Simulation summary

F-loss channel forming C₂H₅⁻ in DEA to gaseous C₂H₅F, parent molecule: fluoroethane; ωB97M-V//ωB97X-D3(BJ) (remark: not checked against measurements); 0 K thermochemical limit for the reaction: 5.07 eV
Br⁻ + Ba channel in DEA to gaseous BaBr; CCSD(T)//ωB97X-D3(BJ) (remark: not checked against measurements); 0 K thermochemical limit for the reaction: 0.66 eV
the gas-phase dissociative ionization e⁻ + Si(vinyl)Cl → SiCl⁺ + C2H3 + 2 e⁻; B2GP-PLYP-D3(BJ)//ωB97X-D3(BJ) (remark: not checked against measurements); 0 K thermochemical limit for the reaction: 10.87 eV
the gas-phase dissociative electron attachment e⁻ + Si(nPr)F3 → SiF3⁻ + nPr; r²SCAN-D4//ωB97X-D3(BJ) (remark: not checked against measurements); 0 K thermochemical limit for the reaction: 1.70 eV
gas-phase dissociative ionization e⁻ + GaEt2Cl → GaEt2 + Cl⁺ + 2 e⁻; PBE0-D3(BJ)//ωB97X-D3(BJ) (remark: not checked against measurements); 0 K thermochemical limit for the reaction: 17.64 eV
the gas-phase dissociative electron attachment e⁻ + Nb(SH)2 → Nb(SH)⁻ + SH; r²SCAN-D4//ωB97X-D3(BJ) (remark: not checked against measurements; a ground state's spin is unsure); 0 K thermochemical limit for the reaction: 2.95 eV
Cl-loss channel forming AlCl(OSiH₃)⁻ in DEA to gaseous AlCl₂(OSiH₃); B2GP-PLYP-D3(BJ)//ωB97X-D3(BJ) (remark: not checked against measurements); 0 K thermochemical limit for the reaction: 2.91 eV
the gas-phase dissociative electron attachment e⁻ + SiEtCl2 → SiEtCl + Cl⁻; ωB97M-V//ωB97X-D3(BJ) (remark: not checked against measurements); 0 K thermochemical limit for the reaction: -0.30 eV
the gas-phase dissociative ionization e⁻ + MoF5Cl → MoF5⁺ + Cl + 2 e⁻; ωB97M-V//ωB97X-D3(BJ) (remark: not checked against measurements); 0 K thermochemical limit for the reaction: 12.04 eV
the gas-phase dissociative electron attachment e⁻ + Ni(PF3)3 → Ni(PF3)2 + PF3⁻; PBE0-D3(BJ)//ωB97X-D3(BJ) (remark: not checked against measurements); 0 K thermochemical limit for the reaction: 1.80 eV
the gas-phase dissociative electron attachment e⁻ + PtBr2 → PtBr⁻ + Br; r²SCAN-D4//ωB97X-D3(BJ) (remark: not checked against measurements); 0 K thermochemical limit for the reaction: 1.34 eV
process C₆F₆(g) + e⁻ → C₆F₅(g) + F⁺(g) + 2e⁻, parent molecule: hexafluorobenzene; B2GP-PLYP-D3(BJ)//ωB97X-D3(BJ) (remark: this method's mean absolute error is over its lab check's limit); 0 K thermochemical limit for the reaction: 22.58 eV